1. 4H-SiC(000-1) terminated by one H per top-layer C atom, after adsorption of 4.1 HCl nm⁻², 0.98 nm² surface cell: r²SCAN+rVV10 (remark: a rebuilt layer, which a real surface needn't reach; from a provisional projection; on the hexagonally stacked one of this polytype's two terraces) mean ICOHP of the intact back bonds to C before the modification (surface Si bonded to 1 Cl of the added atoms) -7.27 eV, mean ICOHP of the intact back bonds to C after the modification (surface Si bonded to 1 Cl of the added atoms) -7.32 eV
2. InGaZnO4 (amorphous, low density, 4.75 g/cm³), In atom (bonded to 5 O; 3.67 Å from the defect) at an O vacancy with one H 4.1 Å away (charge +1; as H on metal; the missing O was bonded to 2 Ga and 1 Zn; the metals nearest to the vacant site are Zn at 2.0 Å, Ga at 2.5 Å, Ga at 3.3 Å, In at 3.6 Å and In at 3.7 Å): LAK on r²SCAN geometries (remark: such values missed their lab check, which had only other elements; a learned potential made the glass; includes a lasting rearrangement of the glass) quadrupole coupling C_Q of ¹¹⁵In 304 MHz
3. amorphous phase of In-Ga-Zn-O with 1:4:1 cation stoichiometry, O atom (of a hydroxyl; neighbours Ga at 2.01 Å (which has 5 O), Ga at 2.12 Å (6 O), In at 2.26 Å (5 O); H at 0.989 Å; 0.99 Å from the defect) at interstitial H (charge +1; as a hydroxyl; nearest metals Ga at 2.4 Å, Ga at 2.5 Å, Ga at 2.6 Å, Ga at 2.6 Å and In at 2.7 Å), convolved with a 1 eV broadening function, energies calibrated on the observed peak of ZnO: LAK with a full core hole on r²SCAN geometries (remark: not checked against measurements; a learned potential made the glass) peak cross-section of the O K-edge absorption (1st of 3 peaks) 1.39 Mb, peak cross-section of the O K-edge absorption (2nd of 3 peaks) 0.85 Mb, peak cross-section of the O K-edge absorption (3rd of 3 peaks) 0.77 Mb
4. NbBr5* + Si* → NbBr4* + SiBr* on Si-terminated NbSi2(10-12) with a Si precoverage of 13.7 per nm², surface cell area 1.53 nm²: harmonic transition-state theory on r²SCAN+rVV10//rev-vdW-DF2 (remark: the same calculation in rev-vdW-DF2 missed its lab check on clean surfaces' barriers; the surface itself rearranges; the layer has a lower arrangement that the search missed; may be too fast, as any rise to the separated fragments isn't counted) log10 of the forward rate constant in s⁻¹ (200 °C, per site at unit coverages) 2.2, log10 of the forward rate constant in s⁻¹ (300 °C, per site at unit coverages) 4.1, log10 of the forward rate constant in s⁻¹ (400 °C, per site at unit coverages) 5.5
5. beta-N4Si3 [P63/m, hexagonal], substitutional palladium impurity at the silicon site, charge -3, spin 1/2, about C1 symmetry, nucleus: N with 3 Si at 1.72 to 1.80 Å, 3.03 Å from the atom with the most spin: DD-PBE0 on HSE06 geometries isotropic ¹⁴N hyperfine coupling a 4.42 MHz, axial ¹⁴N hyperfine coupling b (A∥ = a + 2b) 0.47 MHz, quadrupole coupling eQVzz/h of ¹⁴N -2.23 MHz, net spin on the atom (in its Voronoi cell) 0.009 electrons
6. the gas-phase protolysis SiH3OCH3 + H2 → SiH4 + CH3OH: ωB97M-V//ωB97X-D3(BJ) Eckart tunneling factor at the highest transition state (100 °C) 3.2, Eckart tunneling factor at the highest transition state (200 °C) 1.9, Eckart tunneling factor at the highest transition state (300 °C) 1.5, Eckart tunneling factor at the highest transition state (400 °C) 1.4
7. H interstitial near where HfO2 meets the (110) face of GaAs, 1.9 Å into the GaAs from interface 2, the lower (110) face of GaAs against HfO2, bonded to 1 As + 1 Ga at charge +1, bonded to 1 Ga at charge -1, Fermi level at the VBM of GaAs, against H2 molecules: HSE06 (remark: one site in one model; includes a wider rearrangement of the stack; not converged with the cell's size; not checked against measurements) formation energy (charge -1) 1.85 eV
8. fluorinated monoclinic HfO2(-111), with 18.3 F per nm², reaction Hf(dmae)* + 3 F* → Hf vacancy + HfF3(dmae)(g) (dmae = 2-dimethylaminoethoxide) at a top Hf atom (originally bonded to 6 F; already out on the surface, 6.3 Å from its lattice site), in a rebuilt form of the surface, 1.31 nm² cell: r²SCAN+rVV10 (remark: not checked against measurements; the surface has many rebuilt forms, and lower ones may exist; the surface is metastable, as it has a lower form) desorption energy of the etch product 3.09 eV
9. antiparallel bilayer of boron phosphide in Ab Cb stacking, stacking listed bottom to top, anions in uppercase: LDA (remark: not checked against measurements) energy relative to Ab Ba stacking -49.96 meV per unit cell, interlayer spacing between the facing atomic planes 3.519 Å, interlayer shear mode of rigid layers 33.3 cm-1, interlayer breathing mode of rigid layers 70.9 cm-1
10. Ru(0001)-(2×2) with 0.25 ML of O in hcp sites, surface Ru atom (bonded to O and 9 Ru, and to Mo of the adsorbate; 1.3 Å below the adsorbate-free surface's top heavy atom) beside intact adsorbed Mo(NtBu)2(NMe2)2, areal coverage of 0.57 per square nanometer: r²SCAN on r²SCAN+rVV10 geometries Bader charge of Ru (ground state) 0.05 e, Bader charge of Ru (with the core hole, counting its charge) -0.26 e
11. clean W(110) surface, band of the antisymmetric W-C stretch of C bonded to O and three W (mixed with the symmetric W-O stretch of O bonded to C and two W; the higher in wavenumber of 2 such; one mode per cell) at the reacting site after the step Mo(CO)6 → Mo(CO)5* + CO*, cell area 1.1 nm²: r²SCAN+rVV10 (remark: the product may have lower forms) mean length of the stretching bonds 2.126 Å, Cartesian force constant between the bond's two atoms (along the bond) 10.9 eV/Å², share of the named motion in the band 48 %
12. monoclinic HfO2 [P21/c], Ca on Hf's site next to Ta on Hf's site, charge -2, spin 1/2, about C1 symmetry, nucleus: O with 1 Ta at 2.04 Å and 2 Hf at 2.06 to 2.12 Å, 2.04 Å from the atom with the most spin: r²SCAN on HSE06 geometries (remark: the sign means little, as η is near 1) quadrupole coupling eQVzz/h of ¹⁷O -1.54 MHz
13. SnF4(001) slab, reaction Sn(N2H4)2* + 4 F* → Sn vacancy + SnF4(N2H4)2(g) at a top Sn atom (originally bonded to 6 F), 1.65 nm² surface cell: HSE06-D3(BJ)//r²SCAN+rVV10 (remark: not checked against measurements) desorption energy of the etch product 4.25 eV
14. wet-etch step in which aqueous F⁻ breaks the Hf-O bond of the HfO2 cluster model Hf(OH)3-OHf(OH)3, 3 additional explicit water molecules, 1 M etchant, pathway in which the metal first binds the incoming group: ωB97M-V/C-PCM//B3LYP-D4 (remark: this method missed its lab check; includes the metal's uptake of water; the metal may hold too few waters; forms with a further bridge, which can be much lower, were left out) Gibbs energy of the reactant complex relative to the separated reactants (25 °C) -119.9 kJ/mol, Gibbs energy of the first transition state relative to the separated reactants (Hf-F forms, 25 °C) -110.7 kJ/mol, Gibbs energy of the intermediate relative to the separated reactants (with the bond whole and a new group other than water on the metal, 25 °C) -197.7 kJ/mol, Gibbs energy of the second transition state relative to the separated reactants (Hf-O breaks, 25 °C) -132.6 kJ/mol, Gibbs energy of the product complex relative to the separated reactants (25 °C) -138.1 kJ/mol
15. H2O* on Al/Cu-terminated η2-CuAl(001), Miller indices in the b < c < a setting: optB88-vdW//rev-vdW-DF2 (remark: the same calculation in rev-vdW-DF2 missed its lab check on binding energies) harmonic free energy of adsorption at 10 Pa (200 °C) 0.36 eV, harmonic free energy of adsorption at 10 Pa (300 °C) 0.58 eV, harmonic free energy of adsorption at 10 Pa (400 °C) 0.80 eV
16. theta-Al2O3 [C2/m, monoclinic], interstitial gold (Au_i) diffusion, path: the lowest for long-range travel along one line, charge +1: r2SCAN (remark: a rival form or path lies close; not checked against measurements) lowest principal value of the saddle's elastic dipole less the ground state's orientation average (positive if it expands the crystal) -4.4 eV, middle principal value of the saddle's elastic dipole less the ground state's orientation average (positive if it expands the crystal) 1.9 eV, highest principal value of the saddle's elastic dipole less the ground state's orientation average (positive if it expands the crystal) 7.8 eV
17. reaction Ru(dmbd)(CO)3* → Ru(CO)3* + dmbd* on Al-terminated RuAl(100) precovered with 22.3 Ru per nm², 1.61 nm² cell, dmbd: 2,3-dimethylbutadiene: RPBE//rev-vdW-DF2 (remark: an adsorbed state may be short-lived; it may split as it lands; the surface itself rearranges; may include the slab's own magnetism; the layer rearranges into a higher form than its reference, and a lower one may exist; the search may have missed a lower arrangement of the layer; no saddle was found on the path) energy of the proposed path's top above the adsorbed reactant 0.57 eV
18. gaseous MoF4Cl, name: chlorotetrafluoromolybdenum: binary-encounter-Bethe (BEB) theory on G0W0 levels//ωB97X-D3(BJ) (remark: not checked against measurements) total electron-impact ionization cross section at 12 eV 0.0639 Å², total electron-impact ionization cross section at 15 eV 0.435 Å², total electron-impact ionization cross section at 20 eV 2.43 Å², total electron-impact ionization cross section at 30 eV 6.12 Å², total electron-impact ionization cross section at 50 eV 9.82 Å², total electron-impact ionization cross section at 70 eV 11.3 Å²
19. amorphous SiO2 surface at a coverage of 4.1 OH per nm², C atom (in C4H11OSi; bonded to 3 H and Si; one of 2 alike) of the adsorbed product of the step O-H* + SiMe3(OEt) → O-SiMe2(OEt)* + CH4, areal coverage of 0.69 per square nanometer: HSE06 ΔSCF on r²SCAN+rVV10 geometries (remark: not checked against measurements; one small patch, and a learned potential made the glass; the surface is metastable, as it has a lower form; the product may have lower forms) core-level C 1s binding-energy shift (relative to C bonded to 3 H and Si in gaseous SiMe3(OEt)) 0.08 eV
20. Ge, substitutional sulfur dopant, most stable configuration of each charge state: HSE06 isotropic principal value of the elastic dipole (positive if it expands the crystal) (charge +2, Fermi level at the valence band top) 1.8 eV
21. amorphous gallium zinc oxide with an atomic Ga:Zn ratio of 1:5, O atom (bonded to 5 Zn at 1.98 to 2.20 Å), melt-quench model no. 7, without defects: r2SCAN (remark: such values missed their lab check; a learned potential made the glass) quadrupole coupling C_Q of ¹⁷O 2.23 MHz, field-gradient asymmetry η 0.82
22. surface reaction SiH4(ads) → SiH3(ads) + H(ads) on Ni/Si-terminated NiSi(111) initially covered with 6.9 Cl adatoms per nm², surface cell area 1.16 nm²: harmonic transition-state theory on r²SCAN+rVV10//rev-vdW-DF2 (remark: the same calculation in rev-vdW-DF2 missed its lab check on clean surfaces' barriers; the layer rearranges into a higher form than its reference, and a lower one may exist) log10 of the backward rate constant in s⁻¹ (300 °C, per site at unit coverages) 7.4
23. first intermediate in the aqueous cleavage of the B-N bond of B(NH2)2-NHB(NH2)2 (a cluster model of boron nitride) by water, 3 further explicit waters, in pure water, associative path; at this point: adduct: B3LYP-D4/C-PCM B-N distance (bond to the leaving group) 1.509 Å, B-O distance (new bond) 1.480 Å, angle between the new bond and the bond to the leaving group 114 degrees
24. interstitial Si near the interface of Si4O5N2 on Si(001), 1.6 Å into the Si from interface 1, bonded to 1 N + 1 O + 1 Si at charge +2, bonded to 2 Si at charge -1: HSE06 (remark: one site in one model; one charge is only metastable; the defect moves or rebonds away from this site; its depth differs with its charge; this method missed its lab check; includes rebonding) vertical level above valence band of Si (charge -1 to 0) 1.01 eV, relaxation energy after the vertical transition (charge -1 to 0) 1.07 eV, mass-weighted displacement ΔQ between the charge states (0/-1) 18.4 amu^½ Å